Calculated properties

compound	system	theory	remark	result
amorphous Al₂O₃ surface with an OH density of 7.2 nm⁻²	reaction Mo(CO)6 → Mo(CO)5* + CO at a full inhibitor layer of 1,3-dimethylimidazol-2-ylidene (bound by IMe → IMe*; 0.9 per nm²), 1.11 nm² cell, gas at 10 Pa	transition-state theory on ωB97M-V//r2SCAN+rVV10	not checked against measurements; one patch of a glass that a learned potential made; the slab has a lower form; with estimated vibrations	log₁₀ of the net reaction rate per surface site (s⁻¹) at 150 °C, side reactions ignored -3.4; log₁₀ of the net reaction rate per surface site (s⁻¹) at 250 °C, side reactions ignored -2.7; log₁₀ of the net reaction rate per surface site (s⁻¹) at 350 °C, side reactions ignored -2.3
clean W(110) surface	reaction MoO2Cl2 → MoOCl2* + O* at a full inhibitor layer of pyridine (bound by pyridine → C5H4N* + ½ H2; 4.7 per nm²), less one molecule per cell,, 1.48 nm² cell, gas at 10 Pa	transition-state theory on r2SCAN+rVV10	not checked against measurements; from a constrained structure, not a true saddle; the inhibitors move aside, over an unknown barrier; the rate leaves out the wait in a deeper state, so may be far too fast; the top may be a constrained point on the way into the layer; with estimated vibrations	log₁₀ of the net reaction rate per surface site (s⁻¹) at 250 °C, side reactions ignored -0.2; log₁₀ of the net reaction rate per surface site (s⁻¹) at 400 °C, side reactions ignored 2.8; log₁₀ of the net reaction rate per surface site (s⁻¹) at 550 °C, side reactions ignored 4.0
amorphous SiO₂ surface with an OH density of 4.1 nm⁻²	reaction O-H* + RuO4 → O-RuO3(OH)* at a full inhibitor layer of acetic acid (bound by AcOH + OH* → C2H3O2* + H2O; 3.4 per nm²), 1.45 nm² cell, gas at 10 Pa	transition-state theory on r2SCAN+rVV10	not checked against measurements; one patch of a glass that a learned potential made; the product can fall back, so it assumes a further step that takes 1 s; the slab has a lower form; with estimated vibrations	log₁₀ of the net reaction rate per surface site (s⁻¹) at 150 °C, side reactions ignored -24.8; log₁₀ of the net reaction rate per surface site (s⁻¹) at 250 °C, side reactions ignored -22.4; log₁₀ of the net reaction rate per surface site (s⁻¹) at 350 °C, side reactions ignored -20.7
amorphous Si₃N₄ film surface with NH₂ and NH site densities of 4.3 and 4.3 nm⁻², respectively	reaction N-H* + Ru(cymene)(chd) → N-Ru(cymene)(chd·H)* (Ru(cymene)(chd) = (1,3-cyclohexadiene)(p-cymene)ruthenium) at a full inhibitor layer of acetylacetone (enol) (bound by Hacac + NH2* → C5H7O2* + NH3; 3.4 per nm²), less one molecule per cell,, 1.16 nm² cell, gas at 10 Pa	transition-state theory on r2SCAN+rVV10	not checked against measurements; a by-product's leaving isn't counted; a higher saddle may lie on the way; a spectator ligand has slipped on or left its metal; crowded by its periodic images; from a constrained structure, not a true saddle; its edge-sharing tetrahedra may be unusually reactive; one patch of a glass that a learned potential made; other bonds change too; the slab has a lower form; with estimated vibrations	log₁₀ of the net reaction rate per surface site (s⁻¹) at 150 °C, side reactions ignored -47.7; log₁₀ of the net reaction rate per surface site (s⁻¹) at 250 °C, side reactions ignored -38.8; log₁₀ of the net reaction rate per surface site (s⁻¹) at 350 °C, side reactions ignored -32.7
AlN(0001) with three NH₂ and one NH₃ per four surface Al atoms	reaction N-H* + Ru(EtCp)(dmpd) → N-Ru(dmpd)* + EtCpH (Ru(EtCp)(dmpd) = (2,4-dimethylpentadienyl)(ethylcyclopentadienyl)ruthenium), 1.00 nm² cell, gas at 10 Pa	transition-state theory on HSE06-D3(BJ)//r2SCAN+rVV10	r2SCAN+rVV10 missed its lab check on sticking probabilities; an upper limit; crowded by its periodic images; the polar slab has an unscreened field; with estimated vibrations	log₁₀ of the net reaction rate per surface site (s⁻¹) at 150 °C, side reactions ignored -36.3; log₁₀ of the net reaction rate per surface site (s⁻¹) at 250 °C, side reactions ignored -29.6; log₁₀ of the net reaction rate per surface site (s⁻¹) at 350 °C, side reactions ignored -25.0; log₁₀ of the net reaction rate per surface site (s⁻¹) at 450 °C, side reactions ignored -21.7
amorphous HfO₂ surface with an OH density of 6.7 nm⁻²	reaction [C4H10O3P]H* + Hf(MeCp)2Me(OMe) → [C4H10O3P]Hf(MeCp)2(OMe)* + CH4 (Hf(MeCp)2Me(OMe) = methoxo(methyl)bis(methylcyclopentadienyl)hafnium) at a full inhibitor layer of butylphosphonic acid (bound by BuPO3H2 + OH* → PC4H10O3* + H2O; 3.3 per nm²), 1.19 nm² cell, gas at 10 Pa	transition-state theory on optB88-vdW//r2SCAN+rVV10	not checked against measurements; one patch of a glass that a learned potential made; other bonds change too; with estimated vibrations	log₁₀ of the net reaction rate per surface site (s⁻¹) at 150 °C, side reactions ignored -0.6; log₁₀ of the net reaction rate per surface site (s⁻¹) at 250 °C, side reactions ignored -1.0; log₁₀ of the net reaction rate per surface site (s⁻¹) at 350 °C, side reactions ignored -1.2
clean Ru(0001) surface	reaction MoO2Cl2 → MoO2Cl* + Cl* at a full inhibitor layer of acetylacetone (enol) (bound by Hacac → C5H7O2* + ½ H2; 2.5 per nm²), less one molecule per cell,, 1.57 nm² cell, gas at 10 Pa	transition-state theory on rev-vdW-DF2//r2SCAN+rVV10	not checked against measurements; an upper limit; with estimated vibrations	log₁₀ of the net reaction rate per surface site (s⁻¹) at 250 °C, side reactions ignored 4.2; log₁₀ of the net reaction rate per surface site (s⁻¹) at 400 °C, side reactions ignored 4.2; log₁₀ of the net reaction rate per surface site (s⁻¹) at 550 °C, side reactions ignored 3.8
TiN(100) (clean surface)	reaction RuCp2 → C10H9Ru* + H* (by C-H scission, on the surface's metal atoms; RuCp2 = bis(cyclopentadienyl)ruthenium) at a full inhibitor layer of trimethoxy(propyl)silane (bound by Si(nPr)(OMe)3 → SiC5H13O2* + CH3O*; 1.7 per nm²), less one molecule per cell,, 1.78 nm² cell, gas at 10 Pa	transition-state theory on r2SCAN+rVV10	not checked against measurements; assumes that the H is carried off; from a constrained structure, not a true saddle; other bonds change too; with estimated vibrations	log₁₀ of the net reaction rate per surface site (s⁻¹) at 150 °C, side reactions ignored 3.5; log₁₀ of the net reaction rate per surface site (s⁻¹) at 250 °C, side reactions ignored 3.0; log₁₀ of the net reaction rate per surface site (s⁻¹) at 350 °C, side reactions ignored 2.6
amorphous TiO2 with 4.1 OH per nm²	reaction O-[C5H13O2Si]* + Hf(NMe2)4 → O-Hf(NMe2)3* + [C5H13O2Si]NMe2* (Hf(NMe2)4 = tetrakis(dimethylamido)hafnium) at a full inhibitor layer of trimethoxy(propyl)silane (bound by Si(nPr)(OMe)3 + H* → SiC5H13O2* + CH4O; 2.0 per nm²), less one molecule per cell,, 1.46 nm² cell, gas at 10 Pa	transition-state theory on r2SCAN+rVV10	not checked against measurements; an unconfirmed saddle; one patch of a glass that a learned potential made; other bonds change too; the product can fall back, so it assumes a further step that takes 1 s; with estimated vibrations	log₁₀ of the net reaction rate per surface site (s⁻¹) at 150 °C, side reactions ignored -12.4; log₁₀ of the net reaction rate per surface site (s⁻¹) at 250 °C, side reactions ignored -13.5; log₁₀ of the net reaction rate per surface site (s⁻¹) at 350 °C, side reactions ignored -14.4